DFT results

With rigid-ion Morse (force field), we obtain for trigonal SrCaO2 in P-3m1, #164 (superlattice period 3 + 3) an average volume per atom of 15 Å^3/atom.

With PBEsol, we obtain for tetragonal ZrTiMn2Co2 in P-4m2, #115 (superlattice period 2 + 2) a vL (polycrystal) of 5.992 km s⁻¹, a polycrystalline transverse sound velocity of 2.933 km s⁻¹ and a ΘD (elastic) of 419.0 K.